Computed values

| Formula | Symmetry | System | Theory | Remark | l = 1 component of the spin population in the atom's PAW sphere [electrons] |
|---|---|---|---|---|---|
| α-quartz silica | - | aluminum–vacancy complex (Al_Si–V_O), charge 0, spin 1/2, about C1 symmetry, nucleus: O with 1 Si at 1.60 Å and 1 Al at 1.69 Å, 3.93 Å from the atom with the most spin | HSE | this charge is never the stable one | 0.010 |
| monoclinic HfO2 | P21/c | C on O's site next to N on O's site, charge +2, spin 1/2, on the O site with 3 Hf at a mean 2.08 Å and the O site with 3 Hf at a mean 2.08 Å, about C1 symmetry, nucleus: O with 4 Hf at 2.07 to 2.31 Å, 4.05 Å from the atom with the most spin | HSE | - | 0.010 |
| corundum (alumina) | - | aluminum vacancy, charge +1, spin 1, about C1 symmetry, nucleus: O with 3 Al at 1.87 to 1.93 Å, with the most spin, mean of 2 alike | HSE | the state is in doubt | 0.645 |
| monoclinic ZrO2 | P21/c | Al on Zr's site, charge +1, spin 1, about C1 symmetry, nucleus: O with 3 Zr at 2.15 to 2.23 Å, 2.6 Å from the atom with the most spin | HSE | a lower, rearranged state exists | 0.647 |
| Si2N2O | Cmc21 | F on O's site next to a vacancy of Si, charge -1, spin 1, about C1 symmetry, nucleus: N with 2 Si at 1.68 to 1.69 Å, with the most spin | HSE | - | 0.513 |
| zinc oxide (ZnO) | - | nickel on the zinc site, charge +1, spin 3/2, about C3v symmetry, nucleus: O with 1 Ni at 1.87 Å and 3 Zn at 2.03 Å, 1.87 Å from the atom with the most spin, mean of 4 alike | HSE | - | 0.169 |
| rutile (titanium dioxide) | - | vacancy–vacancy complex (V_O–V_Ti), charge -1, spin 1/2, about C1 symmetry, nucleus: O with 3 Ti at 1.95 to 1.98 Å, 2.45 Å from the atom with the most spin | HSE | this charge is never the stable one | 0.092 |
| bixbyite In2O3 | Ia-3 | interstitial H next to interstitial O, charge 0, spin 1/2, about C1 symmetry, nucleus: O with 4 In at 2.16 to 2.22 Å, 2.52 Å from the atom with the most spin | HSE | this charge is never the stable one | 0.085 |